Computed values

Q: What does harmonic transition-state theory on RPBE//rev-vdW-DF2 give for CH2NH2* → CH2NH* + H* on Mo(321)?
A: The log10 of the forward rate constant in s⁻¹ at 200 °C is 1.2, the log10 of the forward rate constant in s⁻¹ at 300 °C is 3.1, the log10 of the forward rate constant in s⁻¹ at 400 °C is 4.5 and the log₁₀(k_−1/s⁻¹), reverse step, per site with θ = 1 for each reacting adsorbate, T = 300 °C is -2.7.

Task: estimate the harmonic transition-state theory on rev-vdW-DF2 result for CCHCH(C)O* → CCHCHC* + O* on Ir(211) (remark: this method missed its lab check on barriers).
Answer: log10 of the forward rate constant in s⁻¹ at 200 °C 9.0, log10 of the forward rate constant in s⁻¹ at 300 °C 9.8, log10 of the forward rate constant in s⁻¹ at 400 °C 10.4 and log₁₀(k_−1/s⁻¹), reverse step, per site with θ = 1 for each reacting adsorbate, T = 300 °C -0.2

Q: What does harmonic transition-state theory on RPBE//rev-vdW-DF2 give for the reaction Rh(C2H5)F5* → Rh(C2H4)F5* + H* on Rh(111) (remark: further bonds break past the saddle)?
A: The log10 of the forward rate constant in s⁻¹ at 200 °C is 0.4, the log10 of the forward rate constant in s⁻¹ at 300 °C is 2.5, the log10 of the forward rate constant in s⁻¹ at 400 °C is 4.0 and the log₁₀(k_−1/s⁻¹), reverse step, per site with θ = 1 for each reacting adsorbate, T = 300 °C is 0.9.

Task: estimate the harmonic transition-state theory on RPBE//rev-vdW-DF2 result for H2* + O* → OH* + H* on Ru(10-11).
Answer: log10 k_fwd (s⁻¹ per site, unit coverages) at 200 °C 1.9, log10 k_fwd (s⁻¹ per site, unit coverages) at 300 °C 3.8, log10 k_fwd (s⁻¹ per site, unit coverages) at 400 °C 5.1 and log₁₀(k_−1/s⁻¹), reverse step, per site with θ = 1 for each reacting adsorbate, T = 300 °C 3.8